First-principles data

crystal, case, theory, remark, "ideal coercive field from the steepest point of the switching energy profile, forward [MV/cm]", "ideal coercive field from the steepest point of the switching energy profile, backward [MV/cm]"
"Hf0.5Zr0.5O2:Ti (Pca2₁, Ti on 6.25% of cation sites)", "(111) film at -3% biaxial strain, one quasi-random Hf15Zr15Ti2O64 cell, uniform polarization reversal with oxygen crossing the cation planes, through Pbcm", GGA-PBEsol, the same calculation in r2SCAN+rVV10 missed its lab check; real films switch at far lower fields, 14.7, 13.5
Sr-doped polar orthorhombic ZrO2 (Pca2₁) with Sr on 3.12% of cation sites and charge-compensating vacancies on 1.56% of O sites, "(111) film at +1% biaxial strain, one quasi-random Zr31SrO63 cell, uniform polarization reversal with oxygen crossing the cation planes, through Pbcm", r²SCAN+rVV10, this method missed its lab check; real films switch at far lower fields, 15.9, 14.3
"ZrO2:Si (Pca2₁, Si on 6.25% of cation sites)", "(111) film at -1% biaxial strain, one quasi-random Zr30Si2O64 cell, uniform polarization reversal with the polar and spacer layers swapping roles", r²SCAN, the same calculation in r2SCAN+rVV10 missed its lab check; real films switch at far lower fields, 8.1, 24.5
wurtzite-type AlN with magnesium substituted on 8.33% and titanium on 8.33% of the cation sites, "(0001) film at -3% biaxial strain, one quasi-random Al40Mg4Ti4N48 cell, uniform polarization reversal through the layered hexagonal structure", r²SCAN+rVV10, this method missed its lab check; real films switch at far lower fields, 44.5, 43.4
wurtzite-type GaN with magnesium substituted on 16.7% and niobium on 8.33% of the cation sites, "stress-free, one quasi-random Ga36Mg8Nb4N48 cell, uniform polarization reversal through the layered hexagonal structure", GGA-PBEsol, the same calculation in r2SCAN+rVV10 missed its lab check; real films switch at far lower fields, 29.9, 28.3
Sm-doped polar orthorhombic ZrO2 (Pca2₁) with Sm on 6.25% of cation sites and charge-compensating vacancies on 1.56% of O sites, "stress-free, one quasi-random Zr30Sm2O63 cell, uniform polarization reversal with the polar and spacer layers swapping roles", r²SCAN, the same calculation in r2SCAN+rVV10 missed its lab check; real films switch at far lower fields, 7.8, 4.3
"polar orthorhombic (Pca21) HfO2 with Ce on 12.5% of the cation sites, with the dopants clustered on neighbouring sites", "stress-free, Hf28Ce4O64 cell, uniform polarization reversal with oxygen crossing the cation planes, through Pbcm", r²SCAN+rVV10, this method missed its lab check; real films switch at far lower fields, 17.7, 17.8
"ZrO2 (polar orthorhombic, Pca2_1) co-doped with La on 3.12% and Y on 3.12% of cation sites, with charge-compensating vacancies on 1.56% of the O sublattice", "stress-free, one quasi-random Zr30LaYO63 cell, uniform polarization reversal with oxygen crossing the cation planes, through Pbcm", r²SCAN+rVV10, this method missed its lab check; real films switch at far lower fields, 14.0, 14.4
wurtzite GaN with B on 20.8% of the cation sites, "stress-free, one quasi-random Ga38B10N48 cell, uniform polarization reversal through the layered hexagonal structure", r²SCAN, the same calculation in r2SCAN+rVV10 missed its lab check; real films switch at far lower fields, 39.1, 37.4
cation-codoped polar orthorhombic ZrO2 containing Gd (12.5% of cation sites) and Nb (12.5% of cation sites), "stress-free, one quasi-random Zr24Gd4Nb4O64 cell, uniform polarization reversal with oxygen crossing the cation planes, through Pbcm", r²SCAN, the same calculation in r2SCAN+rVV10 missed its lab check; real films switch at far lower fields, 13.2, 13.5
"Hf0.5Zr0.5O2:Ti (Pca2₁, Ti on 18.8% of cation sites)", "stress-free, one quasi-random Hf13Zr13Ti6O64 cell, uniform polarization reversal with the polar and spacer layers swapping roles", r²SCAN+rVV10, this method missed its lab check; real films switch at far lower fields, 7.2, 10.3
Sc-doped polar orthorhombic Hf0.5Zr0.5O2 (Pca2₁) with Sc on 6.25% of cation sites and charge-compensating vacancies on 1.56% of O sites, "(001) film at -2% biaxial strain, one quasi-random Hf15Zr15Sc2O63 cell, uniform polarization reversal with oxygen crossing the cation planes, through Pbcm", GGA-PBEsol, the same calculation in r2SCAN+rVV10 missed its lab check; real films switch at far lower fields, 19.1, 19.6